Computed values

formula  symmetry  case  functional  remark  result
bismuth sulfide bromide  -  two-dimensional (2D) nanosheet, isotropic in-plane strain of +1.5%  DFT (PBEsol)  -  ⟨dNN⟩ 2.829 Å; thickness between the outermost atoms 6.331 Å; minimum distance from Bi to its nearest neighbors 2.795 Å; d_max from Bi to its first coordination shell 2.899 Å
Ba2O6SnZr  P4/mmm, no. 123  at the lattice parameters of Sr2ZrSnO6  DFT (PBEsol)  -  ⟨dNN⟩ 2.212 Å; average distance from the Ba site to its 12 nearest neighbors 2.898 Å
MgO6Sn5  P4mm, no. 99  at the lattice parameters of CdSn5O6  rev-vdW-DF2  -  ⟨dNN⟩ 2.188 Å; average distance from the Mg site to its 4 nearest neighbors 1.992 Å
rutile TiO2  P42/mnm  +2.25% biaxial strain in the (001) plane, other dimensions held  DFT (PBE)  -  ⟨dNN⟩ 1.969 Å; minimum distance from O to its nearest neighbors 1.969 Å; d_max from O to its first coordination shell 2.065 Å
VOCl  Pmmn  +2.25% biaxial strain in the (001) plane, other dimensions held  r2SCAN+D3(BJ)  -  ⟨dNN⟩ 2.116 Å; minimum distance from V to its nearest neighbors 1.983 Å; d_max from V to its first coordination shell 2.384 Å
Al3As2P  Imm2, no. 44  at the lattice parameters of Ga3PAs2  DFT (PBEsol)  -  ⟨dNN⟩ 2.390 Å; average distance from the Al site to its 4 nearest neighbors 2.418 Å
GaGe2InTe5  P3m1, no. 156  biaxially strained by +2.25% in the (0001) plane, cell otherwise fixed  rev-vdW-DF2  -  ⟨dNN⟩ 2.919 Å; minimum distance from Ga to its nearest neighbors 2.796 Å; d_max from Ga to its first coordination shell 2.796 Å
lithium manganese arsenate  I-4, no. 82  uniaxial strain ∥ [001]: +1.6%, transverse dimensions constant  DFT (PBE)  -  ⟨dNN⟩ 1.824 Å; minimum distance from O to its nearest neighbors 1.729 Å; d_max from O to its first coordination shell 1.729 Å
Hf3N8Si3  Pm, no. 6  at the lattice parameters of Ge3Si3N8  DFT (PBE)  -  ⟨dNN⟩ 1.778 Å; average distance from the Hf site to its 4 nearest neighbors 2.001 Å
ordered Hf0.25Zr0.75SiSe  I4mm, no. 107  at the lattice parameters of HfZr3Si4S4  r2SCAN meta-GGA  -  ⟨dNN⟩ 2.625 Å; Se-site bond distance averaged over the first neighbor shell 2.866 Å
Pt3Fe  P4/mmm  +1.6% uniaxial strain along [100], other dimensions held  DFT-LDA  -  ⟨dNN⟩ 2.704 Å; minimum distance from Fe to its nearest neighbors 2.704 Å; d_max from Fe to its first coordination shell 2.738 Å
ordered Ga0.2Al0.8As0.8Sb0.2  R3m, no. 160  biaxially strained by -2.4% in the (0001) plane, cell otherwise fixed  DFT (PBE)  -  ⟨dNN⟩ 2.473 Å; minimum distance from Sb to its nearest neighbors 2.570 Å; d_max from Sb to its first coordination shell 2.652 Å
Fe2GaN  P2_1, no. 4  biaxially strained by +3% in the (010) plane, cell otherwise fixed  DFT (PBEsol)  -  ⟨dNN⟩ 1.959 Å; minimum distance from Ga to its nearest neighbors 2.244 Å; d_max from Ga to its first coordination shell 2.244 Å
WSiC2  P63mc  -3.6% biaxial strain in the (10-10) plane, other dimensions held  DFT (PBE)  -  ⟨dNN⟩ 1.888 Å; minimum distance from Si to its nearest neighbors 1.836 Å; d_max from Si to its first coordination shell 1.884 Å
ordered Sc0.5In0.25Al0.25N  R-3m, no. 166  uniaxial strain ∥ [0001]: +2%, transverse dimensions constant  DFT (PBEsol)  -  ⟨dNN⟩ 2.203 Å; minimum distance from Sc to its nearest neighbors 2.221 Å; d_max from Sc to its first coordination shell 2.245 Å
trigonal tellurium  P3_121, no. 152  biaxially strained by +3% in the (0001) plane, cell otherwise fixed  PBE+D3(BJ)  -  ⟨dNN⟩ 2.924 Å; minimum distance from Te to its nearest neighbors 2.924 Å; d_max from Te to its first coordination shell 2.924 Å
rock-salt HfC  Fm-3m  -  DFT (PBEsol)  doubtful  ⟨dNN⟩ 2.303 Å
copper cadmium tin selenide  I-42m, no. 121  at the lattice parameters of Cu2ZnSnSe4  DFT (PBEsol)  -  ⟨dNN⟩ 2.404 Å; average distance from the Cd site to its 4 nearest neighbors 2.585 Å
SSeTi  -  two-dimensional (2D) nanosheet  DFT-LDA  -  ⟨dNN⟩ 2.422 Å; thickness between the outermost atoms 2.967 Å; a-axis length 3.372 Å; average distance from the Ti site to its 6 nearest neighbors 2.450 Å
SnSi4  R3m  +2.4% biaxial strain in the (0001) plane, other dimensions held  DFT (PBEsol)  -  ⟨dNN⟩ 2.420 Å; minimum distance from Sn to its nearest neighbors 2.549 Å; d_max from Sn to its first coordination shell 2.617 Å
ThInTe  P4/nmm  on the lattice of ThBiTe  r2SCAN meta-GGA  -  ⟨dNN⟩ 3.264 Å; average distance from the In site to its 8 nearest neighbors 3.314 Å
Al4Ni3Pt  R3, no. 146  uniaxial strain ∥ [0001]: +1%, transverse dimensions constant  DFT (PBEsol)  -  ⟨dNN⟩ 2.428 Å; minimum distance from Ni to its nearest neighbors 2.417 Å; d_max from Ni to its first coordination shell 2.916 Å
silicon dioxide  Ima2, no. 46  uniaxial strain ∥ [100]: +2%, transverse dimensions constant  DFT (PBEsol)  -  ⟨dNN⟩ 1.619 Å; minimum distance from O to its nearest neighbors 1.613 Å; d_max from O to its first coordination shell 1.629 Å
BeHg2  Amm2, no. 38  at the lattice parameters of BeZn2  DFT (PBE)  -  ⟨dNN⟩ 2.449 Å; average distance from the Hg site to its 12 nearest neighbors 2.648 Å
PbSe5Sn4  I4/mmm, no. 139  biaxially strained by +2.4% in the (001) plane, cell otherwise fixed  DFT (PBEsol)  -  ⟨dNN⟩ 2.971 Å; minimum distance from Sn to its nearest neighbors 2.948 Å; d_max from Sn to its first coordination shell 3.060 Å
wurtzite GaAs  P63mc  +1.5% biaxial strain in the (0001) plane, other dimensions held  DFT (PBEsol)  -  ⟨dNN⟩ 2.486 Å; minimum distance from Ga to its nearest neighbors 2.486 Å; d_max from Ga to its first coordination shell 2.489 Å
Bi2GeS4  R-3m, no. 166  at the lattice parameters of GeBi2Se4  rev-vdW-DF2  -  ⟨dNN⟩ 2.707 Å; average distance from the S site to its 6 nearest neighbors 2.894 Å
Co2NiSi2  P3m1, no. 156  at the lattice parameters of NiCo2Ge2  DFT-LDA  -  ⟨dNN⟩ 2.308 Å; Si-site bond distance averaged over the first neighbor shell 2.449 Å
Li2Sn  Fm-3m  on the lattice of Mg2Sn  r2SCAN meta-GGA  -  ⟨dNN⟩ 2.923 Å; average distance from the Li site to its 4 nearest neighbors 2.923 Å
FeNi  Pm-3m, no. 221  at the lattice parameters of FePd  DFT (PBEsol)  -  ⟨dNN⟩ 2.598 Å; average distance from the Ni site to its 8 nearest neighbors 2.598 Å
ordered CdGe0.5Si0.5N2  Pc, no. 7  at the lattice parameters of Cd2SnSiN4  DFT (PBE)  -  ⟨dNN⟩ 1.970 Å; average distance from the Ge site to its 4 nearest neighbors 1.922 Å
BN2Sc  Amm2, no. 38  at the lattice parameters of AlBN2  rev-vdW-DF2  -  ⟨dNN⟩ 1.506 Å; average distance from the Sc site to its 3 nearest neighbors 1.891 Å